First-principles data

LaCl3 (10-10) surface, ligand transfer Cl* + Al(CH3)3 → CH3* + AlCl(CH3)2, which hands CH3 to a top La atom (originally bonded to 8 Cl), surface area of 1.96 nm² per cell by r²SCAN+rVV10 → length of the new C-La bond in the product 2.77 Å